Calculated properties

HSE06+D3 gives β-gallium(II) sulfide a wavenumber of the lowest-lying optical phonon at the Brillouin zone centre (negative if imaginary) of 24.90 cm⁻¹. GGA-PBEsol predicts that TiTaNi2Si2 (space group Amm2) has a wavenumber of the lowest-lying optical phonon at the Brillouin zone centre (negative if imaginary) of 111.5 cm⁻¹. r²SCAN gives KNaCdSe2 (space group I-4m2) a wavenumber of the lowest-lying optical phonon at the Brillouin zone centre (negative if imaginary) of 42.00 cm⁻¹, a ⟨ε∞⟩ of 4.740 and a n∞ (orientational average) of 2.177. MACE-MPA-0 (machine-learned potential) predicts that Cr3Si-type Ta3Pt has a wavenumber of the lowest-lying optical phonon at the Brillouin zone centre (negative if imaginary) of 76.24 cm⁻¹. HISS gives TiSe2 (space group P42/mnm) a wavenumber of the lowest-lying optical phonon at the Brillouin zone centre (negative if imaginary) of 22.40 cm⁻¹. GGA-PBEsol gives BaCdSn2Se4 (space group C2/m) a wavenumber of the lowest-lying optical phonon at the Brillouin zone centre (negative if imaginary) of 50.25 cm⁻¹. PET-OMat-S (machine-learned potential) predicts that YZrGe (space group P4/nmm) has a wavenumber of the lowest-lying optical phonon at the Brillouin zone centre (negative if imaginary) of 98.28 cm⁻¹. AM05 gives OsSi2 (space group Fm-3m) (on the lattice of FeSi2) a wavenumber of the lowest-lying optical phonon at the Brillouin zone centre (negative if imaginary) of 390.1 cm⁻¹. PET-MAD-S 1.6 (machine-learned potential) gives Ti3AlC (space group Pm-3m) (+2.4% biaxial strain parallel to (001), zero out-of-plane strain) a wavenumber of the lowest-lying optical phonon at the Brillouin zone centre (negative if imaginary) of 221.5 cm⁻¹. GGA-PBEsol predicts that CsInBr3 (space group Imm2) (-4.5% biaxial strain parallel to (001), zero out-of-plane strain) has a wavenumber of the lowest-lying optical phonon at the Brillouin zone centre (negative if imaginary) of 19.56 cm⁻¹, a ⟨ε∞⟩ of 3.329 and a n∞ (orientational average) of 1.824. r²SCAN gives GaAl3BAs5 (space group R3m) (-0.75% isotropic strain within the (0001) plane) a wavenumber of the lowest-lying optical phonon at the Brillouin zone centre (negative if imaginary) of 51.80 cm⁻¹. r²SCAN gives MoTaW4 (space group Cmmm) a wavenumber of the lowest-lying optical phonon at the Brillouin zone centre (negative if imaginary) of 151.2 cm⁻¹. r²SCAN gives RbLiCdO2 (space group C2/m) (+3% biaxial strain in the (001) plane, other dimensions held) a wavenumber of the lowest-lying optical phonon at the Brillouin zone centre (negative if imaginary) of 50.78 cm⁻¹, a ⟨ε∞⟩ of 3.540 and a n∞ (orientational average) of 1.881. GGA-PBEsol predicts that Na2PbCdCl6 (space group R3) (+1.5% uniaxial strain along [1-100]) has a wavenumber of the lowest-lying optical phonon at the Brillouin zone centre (negative if imaginary) of 59.51 cm⁻¹, a ⟨ε∞⟩ of 3.501 and a n∞ (orientational average) of 1.871. r2SCAN+D3(BJ) predicts that WReS3Te (space group P3m1) (under +3.38% shear between [0001] and [1-100]) has a wavenumber of the lowest-lying optical phonon at the Brillouin zone centre (negative if imaginary) of 18.12 cm⁻¹. PET-OMAD-S (machine-learned potential) predicts that Sr2PdTeO6 (space group C2/m) has a wavenumber of the lowest-lying optical phonon at the Brillouin zone centre (negative if imaginary) of 107.1 cm⁻¹, a lattice thermal conductivity (κxx + κyy + κzz)/3 at 300 K of 5.565 W m⁻¹ K⁻¹ and an average lattice thermal conductivity of the isotopically pure crystal at 300 K of 5.591 W m⁻¹ K⁻¹. r2SCAN+D3(BJ) gives 1T-TiS2 (space group P-3m1) (+2.25% shear strain between [11-20] and [1-100]) a wavenumber of the lowest-lying optical phonon at the Brillouin zone centre (negative if imaginary) of 136.9 cm⁻¹. GGA-PBEsol predicts that ordered AlP0.4Sb0.6 (space group R3m) has a wavenumber of the lowest-lying optical phonon at the Brillouin zone centre (negative if imaginary) of 39.87 cm⁻¹, a lattice thermal conductivity (κxx + κyy + κzz)/3 at 300 K of 20.29 W m⁻¹ K⁻¹, a phonon thermal conductivity perpendicular to the c-axis at 300 K of 23.31 W m⁻¹ K⁻¹ and an average lattice thermal conductivity of the isotopically pure crystal at 300 K of 20.55 W m⁻¹ K⁻¹. r²SCAN gives PtRh2Zn (space group Cmmm) a wavenumber of the lowest-lying optical phonon at the Brillouin zone centre (negative if imaginary) of 71.57 cm⁻¹. MACE-MPA-0 (machine-learned potential) predicts that ZrCr2SiC4 (space group P3m1) has a wavenumber of the lowest-lying optical phonon at the Brillouin zone centre (negative if imaginary) of 99.65 cm⁻¹. PET-MAD-S 1.6 (machine-learned potential) gives TiMo5RuAg (space group Pmm2) a wavenumber of the lowest-lying optical phonon at the Brillouin zone centre (negative if imaginary) of 94.64 cm⁻¹. GGA-PBEsol gives ordered Sn0.6Ge0.2Si0.2 (space group R3m) (under +5.4% shear between [1-100] and [0001]) a wavenumber of the lowest-lying optical phonon at the Brillouin zone centre (negative if imaginary) of 27.40 cm⁻¹. GGA-PBEsol predicts that ordered In0.6Ga0.2Al0.2P (space group R3m) (fixed In3GaAlAs5 cell) has a wavenumber of the lowest-lying optical phonon at the Brillouin zone centre (negative if imaginary) of 43.35 cm⁻¹. r²SCAN gives Sr2AgZn (space group Amm2) a wavenumber of the lowest-lying optical phonon at the Brillouin zone centre (negative if imaginary) of 84.15 cm⁻¹. GGA-PBEsol gives RbKAuAs (space group P2_1/m) (-0.75% isotropic strain within the (010) plane) a wavenumber of the lowest-lying optical phonon at the Brillouin zone centre (negative if imaginary) of 43.22 cm⁻¹. MACE-MPA-0 (machine-learned potential) gives SrPtO3 (space group Imma) (-1% isotropic strain within the (100) plane) a wavenumber of the lowest-lying optical phonon at the Brillouin zone centre (negative if imaginary) of -52.89 cm⁻¹. r2SCAN+rVV10 gives Ca3Tl3SeS2Cl3 (space group Cm) a wavenumber of the lowest-lying optical phonon at the Brillouin zone centre (negative if imaginary) of 41.76 cm⁻¹. HSE gives ordered PbGeS0.5Te1.5 (space group R3m) (+3.6% isotropic strain within the (0001) plane) a wavenumber of the lowest-lying optical phonon at the Brillouin zone centre (negative if imaginary) of -50.29 cm⁻¹. PET-MAD-S 1.6 (machine-learned potential) predicts that Cs3KRb2Au3Br3 (space group Cm) has a wavenumber of the lowest-lying optical phonon at the Brillouin zone centre (negative if imaginary) of 30.38 cm⁻¹. AM05 gives HfRu3B (space group Pm-3m) a wavenumber of the lowest-lying optical phonon at the Brillouin zone centre (negative if imaginary) of 134.5 cm⁻¹. PET-MAD-S 1.6 (machine-learned potential) gives CsLiI2 (space group P4/nmm) a wavenumber of the lowest-lying optical phonon at the Brillouin zone centre (negative if imaginary) of 23.20 cm⁻¹. r²SCAN predicts that CSi3 (space group P3m1) has a wavenumber of the lowest-lying optical phonon at the Brillouin zone centre (negative if imaginary) of 79.25 cm⁻¹.